| Formula | Symmetry | Case | Method | Remark | Result |
|---|---|---|---|---|---|
| MgNiTi$_2$O$_6$ | R3, No. 146 | - | r2SCAN+U | without LO-TO splitting | highest-frequency Γ mode without LO–TO splitting 710 cm⁻¹ |
| Zr$_2$S | Pnnm, No. 58 | - | PBEsol | - | superconducting energy gap 0.041 meV; London length λ$_L$ 120 nm; coherence length 750 nm; renormalized Sommerfeld coefficient γ$_0$(1 + λ$_{ep}$) 5.9 mJ/(K² mol of formula units); N(E$_F$) for both spins 0.60 per eV per atom; plasma frequency 1.9 eV |
| Sc$_4$RuZnGa$_2$ | R$\bar{3}$m, No. 166 | - | r²SCAN | - | electron-phonon interaction constant λ$_{el}$-ph 0.26; percentage of the electron-phonon coupling constant λ from the three lowest branches 28 %; T$_c$ 0.00 K; anisotropic superconducting transition temperature 0.00 K; renormalized Sommerfeld coefficient γ$_0$(1 + λ$_{ep}$) 10 mJ/(K² mol of formula units); N(E$_F$) for both spins 0.43 per eV per atom |
| ZnCr$_5$S$_8$ | I$\bar{4}$m2, No. 119 | - | r²SCAN | - | average volume per atom 18 Å³/atom |
| HgBeSe$_2$ | I$\bar{4}$2d, No. 122 | - | r2SCAN + SOC | - | equilibrium electron-hole pair density of the undoped crystal at 900 K 9.6e+15 per cm³ |
| monoclinic AlNbO4 | C2/m | holes | HSE06 + SOC | - | highest power factor normalised by the relaxation time at room temperature 15 ×10¹⁰ W/(m K² s); highest power factor normalised by the relaxation time at 600 K 26 ×10¹⁰ W/(m K² s); highest power factor normalised by the relaxation time at 900 K 30 ×10¹⁰ W/(m K² s) |
| beta-iron selenide | P4/nmm, No. 129 | - | r2SCAN+rVV10 | - | u$_{rms}$ of Fe along c at 298 K 0.133 Å; Fe RMS displacement ⊥ c at 298 K 0.100 Å; u$_{rms}$ of Se along c at 298 K 0.112 Å; Se RMS displacement ⊥ c at 298 K 0.112 Å |
| ordered AlSb$_{0.5}$As$_{0.5}$ | P$\bar{4}$m2, No. 115 | - | r2SCAN + SOC | The undoped crystal's own electrons and holes change the coefficient by 10 μV/K or more up to 10¹⁸ per cm³ at 900 K, and the second set's often at heavier doping and lower temperature too. Those values hang on the gap, and on giving electrons and holes the same relaxation time. r2SCAN usually makes a gap too narrow. HSE06 gives these bands a gap of 1.14 eV | intrinsic a-axis conductivity normalised by the relaxation time τ at 600 K 0.00040 ×10¹⁸ per Ω m s; intrinsic a-axis conductivity normalised by the relaxation time τ at 900 K 0.016 ×10¹⁸ per Ω m s; undoped conductivity σ along lattice vector c divided by scattering time τ at 600 K 0.00029 ×10¹⁸ per Ω m s; undoped conductivity σ along lattice vector c divided by scattering time τ at 900 K 0.012 ×10¹⁸ per Ω m s |
| copper aluminum ditelluride (CuAlTe$_2$) | Pm, No. 6 | free holes | r2SCAN + SOC | The undoped crystal's own electrons and holes change the coefficient by 10 μV/K or more up to 10¹⁸ per cm³ at 900 K, and the second set's often at heavier doping and lower temperature too. Those values hang on the gap, and on giving electrons and holes the same relaxation time. r2SCAN usually makes a gap too narrow. HSE06 gives these bands a gap of 1.30 eV | thermopower S with 1e+18 carriers/cm³ at 900 K 558 uV/K; thermopower S with 1e+19 carriers/cm³ at 900 K 432 uV/K; thermopower S with 1e+20 carriers/cm³ at 900 K 252 uV/K; thermopower S with 1e+21 carriers/cm³ at 900 K 124 uV/K |
| Mg$_3$CoO$_4$ | Cmmm, No. 65 | at 600 K | r2SCAN+U | - | median mean free path of heat carriers 28 nm; median group speed of heat-conducting phonon modes 5.0 km/s; median relaxation time of heat-carrying phonons 4.9 ps |
| Bi$_{12}$FeO$_{20}$ | I222, No. 23 | - | r2SCAN+U and HSE06 | signs depend on the cell's orientation | piezo coefficient d14 -90.0 pC/N; piezo coefficient d25 -60.0 pC/N; piezo coefficient d36 -44.0 pC/N |
| η-Ti$_3$Cu$_3$O | - | - | r²SCAN | - | average linear thermal expansion coefficient at 100 K 5.0 ppm/°C; average linear thermal expansion coefficient at 200 K 8.3 ppm/°C; average linear thermal expansion coefficient at room temperature 9.4 ppm/°C; average linear thermal expansion coefficient at 400 K 9.8 ppm/°C; average linear thermal expansion coefficient at 500 K 10.0 ppm/°C; average linear thermal expansion coefficient at 700 K 10.1 ppm/°C |
| Mn$_2$SnS$_6$ | C2/m, No. 12 | at 300 K | r2SCAN+rVV10 | - | frequency at which the normalised accumulated lattice thermal conductivity reaches 50% 64 cm⁻¹; frequency at which the normalised accumulated lattice thermal conductivity reaches 90% 143 cm⁻¹ |
| ordered GaSb$_{0.125}$As$_{0.875}$ | F$\bar{4}$3m, No. 216 | Sb 3d, reference: antimony, in space group 166 | r²SCAN | - | binding energy relative to the valence band maximum 527.39 eV; BE shift -0.81 eV; initial-state shift -1.31 eV; final-state contribution to the core-level shift 0.50 eV |
| Cs$_5$Nb$_2$S$_4$Br$_9$ | Immm, No. 71 | at 300 K | r2SCAN+rVV10 | - | frequency at which the normalised accumulated lattice thermal conductivity reaches 50% 22 cm⁻¹; frequency at which the normalised accumulated lattice thermal conductivity reaches 90% 54 cm⁻¹ |
| SnP$_2$N$_4$ | Cmm2, No. 35 | - | r²SCAN | - | phonon free energy at 50 K 103 meV/atom; phonon free energy at 100 K 102 meV/atom; phonon free energy at 200 K 95 meV/atom; phonon free energy at 298 K 84 meV/atom; phonon free energy at 600 K 19 meV/atom; phonon free energy at 1000 K -117 meV/atom |